DFT results

Formula & System & Method & Result \\
\hline
IM2 along the aqueous-phase pathway for Si–N bond breaking by the NH2O⁻ anion in the Si(NH2)3-NH2 cluster model of silicon nitride & 3 further explicit waters, etchant at 1 mol/L, associative path; at this point: adduct & B3LYP-D4/C-PCM & Si–N_LG distance (LG: leaving group) 2.043 angstrom; Si–O bond distance (new bond) 1.776 angstrom; ∠(new ligand–central atom–leaving group) 175 ° \\
IM2 along the aqueous-phase pathway for Si–N bond breaking by the HF2⁻ anion in the Si(NHSiH3)2F-NHSiH3 cluster model of silicon nitride & 3 further explicit waters, etchant at 1 mol/L, associative path; at this point: adduct & B3LYP-D4/C-PCM & Si–N_LG distance (LG: leaving group) 1.872 angstrom \\
the first intermediate in the aqueous cleavage of the Si-N bond of Si(NHSiH3)F2-NHSiH3 (a cluster model of silicon nitride) by water (helped by H3PO4) & 3 further explicit waters, etchant at 1 mol/L, associative path; at this point: adduct & B3LYP-D4/C-PCM & Si–N_LG distance (LG: leaving group) 1.741 angstrom; Si–O bond distance (new bond) 1.828 angstrom; ∠(new ligand–central atom–leaving group) 90 ° \\
reactant complex of the gas-phase reaction Si(CH3)3(N(CH3)2) + Si(NH2)(OSiH3)3 → Si(CH3)3(NH2) + Si(OSiH3)3(N(CH3)2) & singlet; second reactant: a molecular model of an amino group on oxide; surface modeled: silicon oxynitride & ωB97X-D3(BJ) & Si–N bond length (longer bond formed by the reaction) 4.01 angstrom; Si-N Mayer index, longer of the reaction's new bonds 0.00 \\
the second transition state in the aqueous cleavage of the Si-N bond of Si(OH)3-NHBH2 (a cluster model of SiBN) by F⁻ & 3 further explicit waters, etchant at 1 mol/L, associative path; at this point: Si-N breaks and H transfer & B3LYP-D4/C-PCM & Si–N_LG distance (LG: leaving group) 2.736 angstrom; absolute value of the imaginary frequency 144 cm⁻¹ \\
fourth intermediate in the aqueous cleavage of the Si-N bond of Si(NH2)3-N(CH3)2 (a cluster model of SiCN) by water (helped by H3PO4) & 3 further explicit waters, etchant at 1 mol/L, associative path; at this point: adduct & B3LYP-D4/C-PCM & Si–N_LG distance (LG: leaving group) 1.967 angstrom; Si–O bond distance (new bond) 1.631 angstrom; ∠(new ligand–central atom–leaving group) 94 ° \\
intermediate in the aqueous cleavage of the Si-N bond of SiCl(OH)2-NHSiH3 (a cluster model of nitride with leftover Cl) by F⁻ & 3 further explicit waters, etchant at 1 mol/L, associative path; at this point: adduct & B3LYP-D4/C-PCM & Si–N_LG distance (LG: leaving group) 1.729 angstrom; Si–F bond distance (new bond) 1.708 angstrom; ∠(new ligand–central atom–leaving group) 92 ° \\
the product complex of the gas-phase reaction Si(CH3)2(N(CH3)2)2 + Si(OH)2(OSiH3)2 → Si(CH3)2(N(CH3)2)(OSi(OH)(OSiH3)2) + HN(CH3)2 & singlet; second reactant: a molecular model of a geminal silanol; surface modeled: silica & ωB97X-D3(BJ) & Si–N distance (bond broken in the reaction) 4.96 angstrom; Si-N MBO (bond broken on reaction) 0.00; H–O distance (bond broken in the reaction) 4.64 angstrom; H-O MBO (bond broken on reaction) 0.00; Si–O distance (bond formed in the reaction) 1.65 angstrom; MBO(Si–O) for the bond formed during the reaction 1.07 \\
intermediate in the aqueous cleavage of the Si-N bond of Si(OSi(OH)3)(OH)2-NHSiH3 (a cluster model of nitride with silica on it) by HF & 3 further explicit waters, etchant at 1 mol/L, associative path; at this point: adduct & B3LYP-D4/C-PCM & Si–N_LG distance (LG: leaving group) 1.967 angstrom; Si–F bond distance (new bond) 1.729 angstrom; ∠(new ligand–central atom–leaving group) 177 ° \\
second intermediate in the aqueous cleavage of the Si-N bond of Si(CH2SiH3)(OH)2-NHSiH3 (a cluster model of SiCN) by F⁻ & 3 further explicit waters, etchant at 1 mol/L, associative path; at this point: adduct & B3LYP-D4/C-PCM & Si–N_LG distance (LG: leaving group) 2.071 angstrom; Si–F bond distance (new bond) 1.724 angstrom; ∠(new ligand–central atom–leaving group) 174 ° \\
third intermediate in the aqueous cleavage of the Si-N bond of SiH(NH2)2-NHSiH3 (a cluster model of hydrogen-rich nitride or polysilazane) by HF with H3O⁺ & 3 further explicit waters, etchant at 1 mol/L, its parts already together, associative path; at this point: adduct & B3LYP-D4/C-PCM & Si–N_LG distance (LG: leaving group) 1.987 angstrom \\
the second transition state in the aqueous cleavage of the Si-N bond of Si(OH)2-NH in the ring Si(OH)2NH(SiH2NH) (a cluster model of silicon nitride) by H3PO4 & 3 further explicit waters, etchant at 1 mol/L, associative path; at this point: Si-N breaks & B3LYP-D4/C-PCM & Si–N_LG distance (LG: leaving group) 2.452 angstrom; absolute value of the imaginary frequency 146 cm⁻¹ \\
first transition state in the aqueous cleavage of the Si-N bond of Si(NH2)2(OH)-NH2 (a cluster model of silicon nitride) by water & 3 further explicit waters, in pure water, associative path; at this point: Si-O forms and 2 H transfers & B3LYP-D4/C-PCM & Si–N_LG distance (LG: leaving group) 1.969 angstrom; absolute value of the imaginary frequency 956 cm⁻¹; forming Si–O bond distance 1.983 angstrom; attack angle relative to the bond to the leaving group 179 ° \\
first intermediate in the aqueous cleavage of the Si-N bond of Si(NH2)2F-NHSiH3 (a cluster model of silicon nitride) by H2O2 (keeping its O-O bond) & 3 further explicit waters, etchant at 1 mol/L, associative path; at this point: adduct & B3LYP-D4/C-PCM & Si–N_LG distance (LG: leaving group) 1.730 angstrom; Si–O bond distance (new bond) 1.953 angstrom; ∠(new ligand–central atom–leaving group) 88 ° \\
third intermediate in the aqueous cleavage of the Si-N bond of Si(NH2)2(OH)-NHSiH3 (a cluster model of silicon nitride) by two HF & 3 further explicit waters, etchant at 1 mol/L, its parts already together, associative path; at this point: adduct & B3LYP-D4/C-PCM & Si–N_LG distance (LG: leaving group) 1.780 angstrom \\
the fourth transition state in the aqueous cleavage of the Si-N bond of Si(NH2)2(OH)-NHSiH3 (a cluster model of silicon nitride) by HF with H3PO4 & 3 further explicit waters, etchant at 1 mol/L, its parts already together, associative path; at this point: Si-N breaks & B3LYP-D4/C-PCM & Si–N_LG distance (LG: leaving group) 3.061 angstrom; absolute value of the imaginary frequency 58 cm⁻¹ \\
second transition state of the Si-N bond-breaking wet-etch reaction of Si(OH)3-NHSiF3 (SiN_x cluster model) with aqueous OH⁻ & 3 further explicit waters, etchant at 1 mol/L, associative path; at this point: H transfer & B3LYP-D4/C-PCM & Si–N_LG distance (LG: leaving group) 2.041 angstrom; absolute value of the imaginary frequency 197 cm⁻¹ \\
second transition structure in the reaction where HF cleaves the Si–N bond of Si(NH2)F2–N(SiH3)2 (a molecular model of silicon nitride) in water & 3 further explicit waters, etchant at 1 mol/L, associative path; at this point: Si-O forms & B3LYP-D4/C-PCM & Si–N_LG distance (LG: leaving group) 1.730 angstrom; absolute value of the imaginary frequency 83 cm⁻¹; forming Si–O bond distance 2.931 angstrom; attack angle relative to the bond to the leaving group 174 ° \\
second intermediate in the aqueous cleavage of the Si-N bond of Si(OSiH3)(NH2)2-NHSiH3 (a cluster model of silicon oxynitride) by H3PO4 & 3 further explicit waters, etchant at 1 mol/L, associative path; at this point: adduct & B3LYP-D4/C-PCM & Si–N_LG distance (LG: leaving group) 1.717 angstrom \\
the first transition state in the aqueous cleavage of the Si-N bond of Si(NH2)2-NH in the ring Si(NH2)2NH(SiH2NH) (a cluster model of silicon nitride) by acid hydrolysis with H3O⁺ & 3 further explicit waters, etchant at 1 mol/L, associative path; at this point: Si-O forms & B3LYP-D4/C-PCM & Si–N_LG distance (LG: leaving group) 1.745 angstrom; absolute value of the imaginary frequency 77 cm⁻¹; forming Si–O bond distance 2.495 angstrom; attack angle relative to the bond to the leaving group 83 ° \\
the second intermediate in the aqueous cleavage of the Si-N bond of Si(OSiH3)2(NH2)-NHSiH3 (a cluster model of silicon oxynitride) by HF with H3O⁺ & 3 further explicit waters, etchant at 1 mol/L, its parts already together, associative path; at this point: adduct & B3LYP-D4/C-PCM & Si–N_LG distance (LG: leaving group) 1.942 angstrom; Si–F bond distance (new bond) 1.642 angstrom; ∠(new ligand–central atom–leaving group) 87 ° \\
fifth transition state in the aqueous cleavage of the Si-N bond of Si(NH2)2(OH)-N(SiH3)2 (a cluster model of silicon nitride) by HF & 3 further explicit waters, etchant at 1 mol/L, associative path; at this point: H transfer & B3LYP-D4/C-PCM & Si–N_LG distance (LG: leaving group) 2.031 angstrom; absolute value of the imaginary frequency 1010 cm⁻¹ \\
sixth transition state in the aqueous cleavage of the Si-N bond of Si(NH2)3-NHSi(CH3)3 (a cluster model of SiCN) by H3PO4 & 3 further explicit waters, etchant at 1 mol/L, associative path; at this point: Si-O forms & B3LYP-D4/C-PCM & Si–N_LG distance (LG: leaving group) 1.699 angstrom; absolute value of the imaginary frequency 101 cm⁻¹; forming Si–O bond distance 2.904 angstrom; attack angle relative to the bond to the leaving group 169 ° \\
third intermediate in the aqueous cleavage of the Si-N bond of SiF3-NHSiH3 (a cluster model of silicon nitride) by water (helped by H2SO4) & 3 further explicit waters, etchant at 1 mol/L, its parts already together, associative path; at this point: adduct & B3LYP-D4/C-PCM & Si–N_LG distance (LG: leaving group) 1.925 angstrom \\